Calculated properties

Task: estimate the DFT (r2SCAN) result for C1 Hf1 Sb1 Ti1 (space group P6₃mc, no. 186).
Answer: average Bader volume of Hf 13.3 Å^3, average Bader volume of Ti 9.8 Å^3, average Bader volume of C 14.5 Å^3 and average Bader volume of Sb 26.9 Å^3

Q: What does r²SCAN+rVV10 give for cesium europium bromide (space group Pnma, no. 62)?
A: The average Bader volume of Cs is 40.6 Å^3, the average Bader volume of Eu is 20.8 Å^3 and the average Bader volume of Br is 44.0 Å^3.

Q: What does DFT (r2SCAN) give for Cr5 Mo4 (space group I4/mmm, no. 139)?
A: The average Bader volume of Mo is 16.2 Å^3 and the average Bader volume of Cr is 12.5 Å^3.

Q: What does DFT (r2SCAN) give for Ga4 La1 Mn1 (space group Pmma, no. 51)?
A: The average Bader volume of La is 22.6 Å^3, the average Bader volume of Mn is 14.2 Å^3 and the average Bader volume of Ga is 19.4 Å^3.

Task: estimate the DFT (r2SCAN) result for Rh2 Si3 Ti3 (space group Cmcm, no. 63).
Answer: average Bader volume of Ti 10.8 Å^3, average Bader volume of Rh 19.2 Å^3 and average Bader volume of Si 15.6 Å^3

Task: estimate the DFT (r2SCAN) result for C4 Hf5 N1 (space group Immm, no. 71).
Answer: average Bader volume of Hf 11.0 Å^3, average Bader volume of C 13.8 Å^3 and average Bader volume of N 12.8 Å^3

Q: What does DFT (r2SCAN) give for Al1 B4 V3 (space group Pmmm, no. 47)?
A: The average Bader volume of V is 9.3 Å^3, the average Bader volume of Al is 9.9 Å^3 and the average Bader volume of B is 9.0 Å^3.

Q: What does DFT (r2SCAN) give for VO2F (space group P1)?
A: The average Bader volume of V is 6.4 Å^3, the average Bader volume of O is 14.3 Å^3 and the average Bader volume of F is 13.4 Å^3.

Q: What does DFT (r2SCAN) give for Co1 Fe2 P2 Ru1 (space group Pmc2₁, no. 26)?
A: The average Bader volume of Fe is 9.7 Å^3, the average Bader volume of Co is 9.5 Å^3, the average Bader volume of Ru is 13.7 Å^3 and the average Bader volume of P is 12.6 Å^3.

Q: What does DFT (r2SCAN) give for Cu3 Ga1 Sc2 (space group R3̄m, no. 166)?
A: The average Bader volume of Sc is 11.7 Å^3, the average Bader volume of Cu is 16.8 Å^3 and the average Bader volume of Ga is 17.9 Å^3.

Q: What does DFT (r2SCAN) give for Ni1 P3 W2 (space group C2/m, no. 12)?
A: The average Bader volume of W is 13.6 Å^3, the average Bader volume of Ni is 10.1 Å^3 and the average Bader volume of P is 15.5 Å^3.

Task: estimate the r²SCAN+rVV10 result for Au2 In2 S1 Se3 (space group C2, no. 5).
Answer: average Bader volume of Au 25.9 Å^3, average Bader volume of In 19.5 Å^3, average Bader volume of Se 30.5 Å^3 and average Bader volume of S 24.8 Å^3

Q: What does DFT (r2SCAN) give for Ge1 La1 Ni1 Si1 (space group Cmcm, no. 63)?
A: The average Bader volume of La is 21.0 Å^3, the average Bader volume of Ni is 14.8 Å^3, the average Bader volume of Ge is 22.8 Å^3 and the average Bader volume of Si is 15.7 Å^3.

Q: What does r²SCAN+rVV10 give for Rb2BaSrCl6 (space group P21/c)?
A: The average Bader volume of Rb is 29.3 Å^3, the average Bader volume of Ba is 27.2 Å^3, the average Bader volume of Sr is 18.6 Å^3 and the average Bader volume of Cl is 38.9 Å^3.

Q: What does DFT (r2SCAN) give for CuInAl4Se8 (space group C2)?
A: The average Bader volume of Cu is 15.7 Å^3, the average Bader volume of In is 20.4 Å^3, the average Bader volume of Al is 6.4 Å^3 and the average Bader volume of Se is 35.6 Å^3.

Q: What does DFT (r2SCAN) give for Al1 Sc1 Zn2 (space group P4/mmm, no. 123)?
A: The average Bader volume of Sc is 11.3 Å^3, the average Bader volume of Zn is 18.8 Å^3 and the average Bader volume of Al is 17.4 Å^3.

Task: estimate the r²SCAN+rVV10 result for bismuth telluroiodide (space group P3m1, no. 156).
Answer: average Bader volume of Bi 26.6 Å^3, average Bader volume of Te 42.9 Å^3 and average Bader volume of I 45.7 Å^3

Task: estimate the DFT (r2SCAN) result for V2WRh5 (space group Pbam).
Answer: average Bader volume of V 9.3 Å^3, average Bader volume of W 14.5 Å^3 and average Bader volume of Rh 15.4 Å^3

Task: estimate the DFT (r2SCAN) result for Ir2 Mg2 Rh1 Zn5 (space group P4/mbm, no. 127).
Answer: average Bader volume of Mg 6.0 Å^3, average Bader volume of Rh 19.9 Å^3, average Bader volume of Ir 25.2 Å^3 and average Bader volume of Zn 14.4 Å^3

Q: What does DFT (r2SCAN) give for Al1 In5 Mg4 (space group P4/mmm, no. 123)?
A: The average Bader volume of Mg is 8.2 Å^3, the average Bader volume of In is 34.4 Å^3 and the average Bader volume of Al is 18.8 Å^3.

Task: estimate the DFT (r2SCAN) result for NaOsF6 (space group Fm-3m).
Answer: average Bader volume of Na 8.2 Å^3, average Bader volume of Os 10.5 Å^3 and average Bader volume of F 16.7 Å^3

Q: What does DFT (r2SCAN) give for Ag1 Cu2 Hf1 (space group Fm3̄m, no. 225)?
A: The average Bader volume of Hf is 13.7 Å^3, the average Bader volume of Cu is 14.5 Å^3 and the average Bader volume of Ag is 17.8 Å^3.

Task: estimate the DFT (r2SCAN) result for Fe1 Ir3 Ru4 (space group Pmn2₁, no. 31).
Answer: average Bader volume of Fe 9.5 Å^3, average Bader volume of Ru 13.3 Å^3 and average Bader volume of Ir 15.5 Å^3

Q: What does DFT (r2SCAN) give for C2 La7 Sn3 (space group Cmmm, no. 65)?
A: The average Bader volume of La is 25.0 Å^3, the average Bader volume of Sn is 46.1 Å^3 and the average Bader volume of C is 17.4 Å^3.

Q: What does r²SCAN+rVV10 give for TlAuS (space group Pmma)?
A: The average Bader volume of Tl is 27.9 Å^3, the average Bader volume of Au is 24.2 Å^3 and the average Bader volume of S is 25.4 Å^3.

Q: What does DFT (r2SCAN) give for Al5 Co1 V1 (space group P4/mmm, no. 123)?
A: The average Bader volume of V is 13.4 Å^3, the average Bader volume of Co is 28.7 Å^3 and the average Bader volume of Al is 12.3 Å^3.

Task: estimate the r²SCAN+U result for MgZnCoF6 (space group P-31c).
Answer: average Bader volume of Mg 4.6 Å^3, average Bader volume of Zn 8.4 Å^3, average Bader volume of Co 9.0 Å^3 and average Bader volume of F 13.0 Å^3

Task: estimate the DFT (r2SCAN) result for S5 Sc1 Y4 (space group I4/mmm, no. 139).
Answer: average Bader volume of Y 15.0 Å^3, average Bader volume of Sc 11.8 Å^3 and average Bader volume of S 26.6 Å^3

Q: What does DFT (r2SCAN) give for Ho3 Nd1 S6 (space group P2₁/m, no. 11)?
A: The average Bader volume of Nd is 18.8 Å^3, the average Bader volume of Ho is 15.2 Å^3 and the average Bader volume of S is 28.3 Å^3.

Q: What does DFT (r2SCAN) give for As2 Ir2 Sr1 (space group I4/mmm, no. 139)?
A: The average Bader volume of Sr is 19.2 Å^3, the average Bader volume of Ir is 20.2 Å^3 and the average Bader volume of As is 20.7 Å^3.

Task: estimate the DFT (r2SCAN) result for gold(I) fluoride (space group I4₁/amd, no. 141).
Answer: average Bader volume of Au 22.9 Å^3 and average Bader volume of F 15.8 Å^3

Q: What does DFT (r2SCAN) give for Pd1 Pt1 Sc1 Zr1 (space group F4̄3m, no. 216)?
A: The average Bader volume of Sc is 10.5 Å^3, the average Bader volume of Zr is 13.8 Å^3, the average Bader volume of Pd is 22.2 Å^3 and the average Bader volume of Pt is 26.4 Å^3.